Calculated properties

## cubic potassium hexachlorostannate(IV) (space group Fm-3m, cubic)
r²SCAN+rVV10 results
theoretical E_gap: 2.86 eV